{"compound": "SnSi11", "space_group": "Cm, No. 8", "method": "PET-OMAD-S (machine-learned potential)", "θD^el [K]": 475.3}
{"compound": "Rb2AuCuO2", "space_group": "C2/m, No. 12", "method": "DFT (r2SCAN)", "θD^el [K]": 140.2}
{"compound": "ordered Ga0.8Al0.2As", "space_group": "R3m, No. 160", "method": "PET-MAD-S 1.6 (machine-learned potential)", "θD^el [K]": 332.4}
{"compound": "VNbC2", "space_group": "P4/mmm, No. 123", "system": "lattice parameters set to TaNbC2 values", "method": "DFT-PBEsol", "θD^el [K]": 770.6}